DFT results

## triclinic Ga2InAs3 in P1, neutral Ga self-interstitial (Ga_{i}), 36-atom cell
LDA results
calculated ε(lowest unoccupied) − ε(highest occupied): 0.000 eV

## half-Heusler TiPtGe in F-43m, Br substituting for Ge, 1 in 8
GGA-PBEsol results
remark: doubtful: the moment doesn't fit the electron count, so bands are partly filled on this k-mesh
calculated ε(lowest unoccupied) − ε(highest occupied): 0.000 eV

## trigonal ZnCaO2 in P3121, Zn-site Ag (Ag_{Zn}), 1 in 9
evGW0@r2SCAN results
calculated ε(lowest unoccupied) − ε(highest occupied): 1.839 eV

## In3Ga4AlSb8 in Pm, Sn substituting for In (site 1 of 3), 1 in 6
WC results
calculated ε(lowest unoccupied) − ε(highest occupied): 0.000 eV

## orthorhombic ordered InP0.5As0.25Sb0.25 in Amm2
r2SCAN+D3(BJ) results
calculated ε(lowest unoccupied) − ε(highest occupied): 0.192 eV

## trigonal Zn2Cu2Ca3P4 in P-3m1
r2SCAN+D3(BJ)-ATM results
calculated ε(lowest unoccupied) − ε(highest occupied): 0.175 eV

## CuC2N3 in Cmcm, Sc substituting for Cu, 1 in 6
r²SCAN results
remark: doubtful: the k-points may have missed a band edge, or a crossing of bands
calculated ε(lowest unoccupied) − ε(highest occupied): 0.020 eV

## chalcopyrite CuBSe2 in I-42d, Cu-site Pd (Pd_{Cu}), 10% Pd
DD-RSH-CAM results
calculated ε(lowest unoccupied) − ε(highest occupied): 1.484 eV
total spin magnetic moment of the cell: 1 Bohr magnetons
largest local magnetic moment (spin contribution): 0.580 Bohr magnetons

## rhombohedral Ga5In2As6Sb in R3m, neutral interstitial O atom (O_{i}), 42-atom cell
GGA-PBEsol results
remark: doubtful: it relaxed to a cell whose proportions differ from the given one's by over 8%
calculated ε(lowest unoccupied) − ε(highest occupied): 0.000 eV

## Sr2SnO4 in #138, Re-for-Sn substitution, sublattice concentration 1/4
HSE results
calculated ε(lowest unoccupied) − ε(highest occupied): 2.307 eV
total spin magnetic moment of the cell: 3 Bohr magnetons
largest local magnetic moment (spin contribution): 1.725 Bohr magnetons

## monoclinic ordered Sn0.375Ge0.625Se0.375Te0.625 in Pm, neutral Sn self-interstitial (Sn_{i}), 32-atom cell
OFR2 results
calculated ε(lowest unoccupied) − ε(highest occupied): 0.000 eV

## stannite CdAg2GeSe4 in I-42m
GGA-PBEsol results
calculated ε(lowest unoccupied) − ε(highest occupied): 0.000 eV

## AlTi4N3 MAX phase, Al-site In (In_{Al}), 12.5% In
HSE results
calculated ε(lowest unoccupied) − ε(highest occupied): 0.000 eV

## AgH2SO5 in P-1, neutral Ag vacancy (site 2 of 2), 36-atom cell
HSE results
calculated ε(lowest unoccupied) − ε(highest occupied): 1.298 eV
total spin magnetic moment of the cell: 1 Bohr magnetons
largest local magnetic moment (spin contribution): 0.537 Bohr magnetons

## pyrite-type palladium pernitride in Pa-3
HSE results
calculated ε(lowest unoccupied) − ε(highest occupied): 0.174 eV

## orthorhombic ordered In1.5Al0.5NP in Amm2
HISS results
calculated ε(lowest unoccupied) − ε(highest occupied): 0.175 eV

## trigonal In6NP4As in P3m1, In-site Ge (Ge_{In}) (site 2 of 6), 1 in 18
optB86b-vdW results
calculated ε(lowest unoccupied) − ε(highest occupied): 0.000 eV

## BaFeTeO6 in P312, neutral Te interstitial, 27-atom cell
HSE results
calculated ε(lowest unoccupied) − ε(highest occupied): 0.000 eV
total spin magnetic moment of the cell: 14 Bohr magnetons
largest local magnetic moment (spin contribution): 4.165 Bohr magnetons

## trigonal B3P2Sb in P3m1, neutral missing P atom (V_{P}) (site 4 of 4), 48-atom cell
GGA-PBEsol results
remark: doubtful: the cell, or its vacuum, may be too small for this result
calculated ε(lowest unoccupied) − ε(highest occupied): 0.000 eV

## monoclinic AlB3P3As in Pm, As-site Si (Si_{As}), 1 in 8
GGA-PBEsol results
calculated ε(lowest unoccupied) − ε(highest occupied): 0.000 eV

## rhombohedral Al5Ga2As2Sb5 in R3m, neutral As-on-Ga antisite defect (As_{Ga}) (next to 4 Sb), 42-atom cell
GGA-PBEsol results
remark: doubtful: it relaxed to a cell whose proportions differ from the given one's by over 8%
calculated ε(lowest unoccupied) − ε(highest occupied): 0.000 eV

## trigonal ordered Sc0.5In0.125Ga0.375N in P3m1, neutral missing N atom (V_{N}) (site 3 of 8), 48-atom cell
DD-r2SCANH results
calculated ε(lowest unoccupied) − ε(highest occupied): 0.000 eV

## monoclinic Hg5MgSeTe5 in Cm
GGA-PBEsol results
calculated ε(lowest unoccupied) − ε(highest occupied): 0.000 eV

## cubic cadmium selenide in Fm-3m, Se-site I (I_{Se}), 1 in 16
BEEF-vdW results
calculated ε(lowest unoccupied) − ε(highest occupied): 0.000 eV